First-principles data

* alpha-quartz SiO2 (P3221), Mg on Si's site next to S on O's site, charge +1, spin 1/2, about C1 symmetry, nucleus: O with 2 Si at 1.62 Å, 2.95 Å from the atom with the most spin: DD-PBE0 on HSE06 geometries (remark: this charge is never the stable one) ¹⁷O Fermi contact term -9.65 MHz, electron–nuclear dipolar coupling constant T for ¹⁷O (A∥ = A_iso + 2T) -2.56 MHz, ¹⁷O quadrupole coupling constant -5.58 MHz, Voronoi atomic spin population ρ 0.019 electrons
* wurtzite GaN (P63mc), B on Ga's site next to O on N's site, charge +1, Cs symmetry, atom: the defect's O, with 3 Ga as neighbours: r²SCAN largest principal self-force constant with all other atoms frozen 17.5 eV/Å², second-largest eigenvalue of the single-atom Hessian (all other atoms frozen) 16.8 eV/Å², lowest eigenvalue of the single-atom Hessian (all other atoms frozen) 6.08 eV/Å²
* 4H-SiC (P63mc), Be on Si's site next to Ti on Si's site, 4H polytype, charge 0, spin 1, on the hexagonal site of Si and the quasi-cubic site of Si, about Cs symmetry, nucleus: Si with 4 C at 1.86 to 1.90 Å, 1.86 Å from the atom with the most spin, mean of 2 alike: HSE (remark: the isotropic part lacks core polarization) isotropic hyperfine interaction with the ²⁹Si nucleus 12.7 MHz, ²⁹Si anisotropic hyperfine parameter b (with A∥ = a + 2b) 0.21 MHz
* Zn_4 adsorbed on a 2D h-BN monolayer, no chemical reaction with the support: HSE06+D3(BJ)//r2SCAN+rVV10 (remark: the same calculation in r2SCAN+rVV10 missed its lab check) energy change on going from the flat-lying to the heaped or upright form -0.32 eV
* Si3Ge (space group P-4m2) in which B replaces 1.04% of the Si atoms (3.8×10²⁰ cm⁻³), ordered alloy, q = 0 dopants in a periodic supercell, 4 Si first neighbours, undoped-host r2SCAN lattice parameters, -42m site symmetry, scalar-relativistic: HSE06 on r2SCAN geometries (remark: this method missed its lab check; another form is close in energy, and other methods may prefer it) hole optical effective mass along c from the rigid bands of the pristine host at equal carrier density 0.329 m_0, m*_opt ⊥ c (rigid-band model of the undoped host at the same hole density) 0.333 m_0
* beta-Ga2O3 (C2/m), Ge on Ga's site next to Mg on Ga's site, charge +1, spin 1/2, on the Ga site with 4 O at a mean 1.84 Å and the Ga site with 6 O at a mean 2.00 Å, about C1 symmetry, nucleus: Ge with 4 O at 1.73 to 1.77 Å, part of the defect, 3.71 Å from the atom with the most spin: PBEsol on HSE06 geometries e²qQ/h of ⁷³Ge 25.1 MHz, Voronoi atomic spin population ρ 0.000 electrons
* tetragonal TiSrO3 (I4/mcm, tetragonal), substitutional chromium impurity at the titanium site, charge 0, spin 1, about C1 symmetry, nucleus: Cr with 6 O at 1.80 to 2.01 Å, part of the defect and with the most spin: HSE (remark: some of the distortion may be the host's own) Voronoi atomic spin population ρ 1.933 electrons, atomic s spin population ρs (PAW sphere) 0.015 electrons, net p-electron spin within the atom's projector augmented-wave sphere 0.019 electrons, integrated d spin density inside the atomic PAW sphere 1.918 electrons
* fluorinated wurtzite ZnO(10-10), with 11.9 F per nm², Cl atom (bonded to 3 Zn of the surface) of reacted TiCl4 (split into Cl3Ti (on F, O and Zn) and Cl (on Zn)), coverage 0.75 per nm²: PBEsol ΔSCF on r2SCAN+rVV10 geometries (remark: its lab check passed, but had no case like this; the surface is metastable, as it has a lower form; other products may be lower) Cl 2p3/2 BE (vs. E_vac of the adsorbate-free surface, one-point calibration to experiment) 205.87 eV